{"formula": "Pt5Au", "sg": "P4/mmm", "case": "-1.2% biaxial strain in the (001) plane", "xc": "DFT (r2SCAN)", "remark": "without LO-TO splitting", "highest zone-center phonon [cm⁻¹]": 180}
{"formula": "alarsite (AlAsO₄)", "case": "+1.5% equibiaxial strain in (0001)", "xc": "PET-OMat-S (machine-learned potential)", "remark": "without LO-TO splitting", "highest zone-center phonon [cm⁻¹]": 987}
{"formula": "Hg1 Pb2 Se6 Sn3", "sg": "C2/m", "xc": "MACE-MPA-0 (machine-learned potential)", "remark": "without LO-TO splitting", "highest zone-center phonon [cm⁻¹]": 166}
{"formula": "S2 Se1 Te3 Zn6", "sg": "Cm", "xc": "PET-MAD-S 1.6 (machine-learned potential)", "remark": "without LO-TO splitting", "highest zone-center phonon [cm⁻¹]": 300}
{"formula": "NbCuNi6", "sg": "Cmmm", "case": "-3% biaxial strain in the (001) plane, other dimensions held", "xc": "DFT (r2SCAN)", "remark": "without LO-TO splitting", "highest zone-center phonon [cm⁻¹]": 323}
{"formula": "Au6 In1 Mg1", "sg": "P6̄m2", "xc": "DFT (PBEsol)", "remark": "without LO-TO splitting", "highest zone-center phonon [cm⁻¹]": 215}
{"formula": "Ge2Bi2Se5", "sg": "R3m", "xc": "rVV10", "remark": "without LO-TO splitting", "highest zone-center phonon [cm⁻¹]": 196}
{"formula": "Ba2 La4 O7 S1", "sg": "R3m", "xc": "PET-OMAD-S+D3(BJ) (machine-learned potential)", "remark": "without LO-TO splitting", "highest zone-center phonon [cm⁻¹]": 494}
{"formula": "Ag1 Rb1 S2 Zn1", "sg": "C2/c", "xc": "DFT (r2SCAN)", "remark": "without LO-TO splitting", "highest zone-center phonon [cm⁻¹]": 332}
{"formula": "Cd1 Pb2 S3", "sg": "Immm", "xc": "PET-MAD-S 1.6 (machine-learned potential)", "remark": "without LO-TO splitting", "highest zone-center phonon [cm⁻¹]": 232}
{"formula": "Cr1 Rh3", "sg": "Pm3̄m", "xc": "DFT (PBEsol)", "remark": "without LO-TO splitting", "highest zone-center phonon [cm⁻¹]": 236}
{"formula": "ordered HgSe₀.₂₅Te₀.₇₅", "sg": "Amm2", "xc": "DFT (PBEsol)", "remark": "without LO-TO splitting", "highest zone-center phonon [cm⁻¹]": 152}
{"formula": "ordered Nb₀.₁₂₅Ta₀.₈₇₅", "sg": "P4/mmm", "xc": "PET-OMat-S (machine-learned potential)", "remark": "without LO-TO splitting", "highest zone-center phonon [cm⁻¹]": 182}
{"formula": "Br3 Si1", "sg": "R3̄", "case": "under 3 GPa pressure", "xc": "HSE06+D3", "remark": "without LO-TO splitting", "highest zone-center phonon [cm⁻¹]": 583}
{"formula": "K1 Li2 Rb1 Se2", "sg": "P4mm", "xc": "PBEsol+D3(BJ)", "remark": "without LO-TO splitting", "highest zone-center phonon [cm⁻¹]": 400}
{"formula": "Ag3 Se2 Ta1 Te2", "sg": "Cmm2", "xc": "DFT (PBEsol)", "remark": "without LO-TO splitting", "highest zone-center phonon [cm⁻¹]": 252}
{"formula": "Cu1 Mg1 O2", "sg": "Cmme", "case": "-1.5% uniaxial deformation along [010]", "xc": "hybrid DFT (HSE06)", "remark": "without LO-TO splitting", "highest zone-center phonon [cm⁻¹]": 590}
{"formula": "KBiTi2O6", "sg": "Pmm2", "xc": "DFT (PBEsol)", "remark": "without LO-TO splitting", "highest zone-center phonon [cm⁻¹]": 768}
{"formula": "Mg5PdAl", "sg": "P4/mmm", "xc": "HISS", "remark": "without LO-TO splitting", "highest zone-center phonon [cm⁻¹]": 277}
{"formula": "AlGaSe5", "sg": "I-4", "xc": "DFT (PBEsol)", "remark": "without LO-TO splitting", "highest zone-center phonon [cm⁻¹]": 370}
{"formula": "Ag1 Au1 Rb2 Te2", "sg": "P6̄m2", "xc": "DFT (PBEsol)", "remark": "without LO-TO splitting", "highest zone-center phonon [cm⁻¹]": 149}
{"formula": "Bi1 In1 O2 Sc1", "sg": "I4mm", "case": "+2.4% (001) biaxial strain, out-of-plane dimension fixed", "xc": "DFT (PBEsol)", "remark": "without LO-TO splitting", "highest zone-center phonon [cm⁻¹]": 513}
{"formula": "Ag4 Ca1 Sr5 Zn2", "sg": "C2/m", "case": "under 4 GPa pressure", "xc": "SevenNet-0 (machine-learned potential)", "remark": "without LO-TO splitting", "highest zone-center phonon [cm⁻¹]": 154}
{"formula": "Zn3PI3", "sg": "Pm", "xc": "DFT (PBEsol)", "remark": "without LO-TO splitting", "highest zone-center phonon [cm⁻¹]": 382}
{"formula": "In2Ga2Se3Te", "sg": "Cm", "xc": "rVV10", "remark": "without LO-TO splitting", "highest zone-center phonon [cm⁻¹]": 259}
{"formula": "ordered V₅In₀.₅Ga₀.₅", "sg": "C2/m", "case": "+2% (100) biaxial strain, out-of-plane dimension fixed", "xc": "DFT (PBEsol)", "remark": "without LO-TO splitting", "highest zone-center phonon [cm⁻¹]": 321}
{"formula": "Ba1 Ca1 Mo1 O6 Sr1", "sg": "F4̄3m", "xc": "hybrid DFT (HSE06)", "remark": "without LO-TO splitting", "highest zone-center phonon [cm⁻¹]": 853}
{"formula": "AuGaSe2", "sg": "P-4m2", "xc": "DFT (PBEsol)", "remark": "without LO-TO splitting", "highest zone-center phonon [cm⁻¹]": 242}
{"formula": "Au1 Cl2 I1 Na1 Rb3", "sg": "Pm", "case": "sheared by +0.75% between the [100] and [010] axes", "xc": "PET-OMAD-S (machine-learned potential)", "remark": "without LO-TO splitting", "highest zone-center phonon [cm⁻¹]": 147}
{"formula": "In3AlNP3", "sg": "Cm", "case": "+1.8% shear strain between [001] and [010]", "xc": "DFT (PBEsol)", "remark": "without LO-TO splitting", "highest zone-center phonon [cm⁻¹]": 478}
{"formula": "Au1 Co1 Cu1", "sg": "P3m1", "case": "+3% equibiaxial strain in (112̄0)", "xc": "MACE-MPA-0 (machine-learned potential)", "remark": "without LO-TO splitting", "highest zone-center phonon [cm⁻¹]": 200}
{"formula": "Pb2SnZnSe4", "sg": "Pm", "xc": "DFT (PBEsol)", "remark": "without LO-TO splitting", "highest zone-center phonon [cm⁻¹]": 206}